Simulation summary

formula & symmetry & theory & remark & result \\
\hline
U-Ir-Ga compound U$_2$Ir$_3$Ga & P6$_3$/mmc, hexagonal & DFT-r2SCAN & - & heat of formation -0.8 eV/atom \\
BaPbSi2O6 & Cmcm & DFT-r2SCAN & without LO-TO splitting & highest-frequency Γ mode without LO–TO splitting 1115 cm^-1 \\